Computed values

Calculations on In2Ga2N3Sb (space group R3m) (at 4 GPa) with PBEsol yield an average DOS within approximately ±0.2 eV of the Fermi level of 0.170 states/eV per atom.